{"compound": "tetragonal RhCo5", "space_group": "P4/mmm", "system": "on the lattice of RhCu5", "method": "r²SCAN+rVV10", "net magnetic moment [μB per atom]": 1.7}